SeOBr2 (P21): theory against experiment

Density
- calculated, r²SCAN+D4: 3.71 g/cm³
- lab: 3.5 g/cm³ (monoclinic)